Q: What does transition-state theory on optB88-vdW//r2SCAN+rVV10 give for the reaction Ru(tmm)(CO)3 → Ru(tmm)(CO)2* + CO (Ru(tmm)(CO)3 = tricarbonyl(trimethylenemethane)ruthenium) at a full inhibitor layer of (dimethylamino)dimethyl(3,3,3-trifluoropropyl)silane (bound by SiMe2(C2H4CF3)(NMe2) + H* → SiC5H10F3* + C2H7N; 0.7 per nm²) on methylated a-SiO₂ (SiOCH model) with 2.8 Si-CH₃ and 1.4 OH per nm² (lateral cell area 1.45 nm², under 10 Pa of gas) (remark: not checked against measurements; one patch of a glass that a learned potential made; the slab may have a lower form; with estimated vibrations)?
A: The Arrhenius activation energy of the surface reaction starting from the adsorbed state at 250 °C is 1.83 eV, the lg(k/s⁻¹) for the reaction starting from the adsorbed state, 250 °C is -4.5, the log10 of the rate constant of the reverse reaction in s⁻¹ at 250 °C is 12.6, the Ea for desorption of the gaseous product (Arrhenius, 250 °C) is 0.18 eV, the log10 of the rate coefficient for desorption of the gaseous product in s⁻¹ at 250 °C is 12.2 and the decadic logarithm of the reaction probability per incident molecule at 250 °C is -16.2.

Task: estimate the transition-state theory on ωB97M-V//r2SCAN+rVV10 result for the reaction OH* + EtOH → OEt* + H2O (EtOH = ethanol) on β-Si3N4(0001) with 6.0 OH and 6.0 NH per nm² (1.50 nm² cell, gas at 10 Pa) (remark: r2SCAN+rVV10 missed its lab check on sticking probabilities; the slab has a lower form).
Answer: Arrhenius activation energy of the surface reaction starting from the adsorbed state at 250 °C 2.19 eV, lg(k/s⁻¹) for the reaction starting from the adsorbed state, 250 °C -9.1, log10 of the rate constant of the reverse reaction in s⁻¹ at 250 °C -7.5 and decadic logarithm of the reaction probability per incident molecule at 250 °C -19.5

Task: estimate the transition-state theory on rev-vdW-DF2//r2SCAN+rVV10 result for the reaction O-H* + Mo(NtBu)2(NMe2)2 → O-Mo(NtBu)2(NMe2)* + HNMe2 (Mo(NtBu)2(NMe2)2 = bis(tert-butylimido)bis(dimethylamido)molybdenum) at a full inhibitor layer of acetylacetone (enol) (bound by Hacac + OH* → C5H7O2* + H2O; 3.6 per nm²) on amorphous Al₂O₃ with 7.2 OH/nm² (lateral cell area 1.11 nm², under 10 Pa of gas) (remark: not checked against measurements; a surface atom is drawn up, over an unknown barrier; an unconfirmed saddle; crowded by its periodic images; one patch of a glass that a learned potential made; the slab has a lower form; with estimated vibrations).
Answer: Arrhenius activation energy of the surface reaction starting from the adsorbed state at 250 °C 1.57 eV and lg(k/s⁻¹) for the reaction starting from the adsorbed state, 250 °C -5.1

Q: What does transition-state theory on optB88-vdW//r2SCAN+rVV10 give for the reaction Mo(PhEt)2 → C16H19Mo* + H* (by C-H scission; Mo(PhEt)2 = bis(ethylbenzene)molybdenum) at a full inhibitor layer of pyridine (bound by pyridine → C5H4N* + ½ H2; 4.6 per nm²), less one molecule per cell, on clean Mo(110) surface (lateral cell area 1.54 nm², under 10 Pa of gas) (remark: not checked against measurements; a spectator ligand has slipped on or left its metal; with estimated vibrations)?
A: The Arrhenius activation energy of the surface reaction starting from the adsorbed state at 250 °C is 1.43 eV, the lg(k/s⁻¹) for the reaction starting from the adsorbed state, 250 °C is -1.3 and the log10 of the rate constant of the reverse reaction in s⁻¹ at 250 °C is 1.6.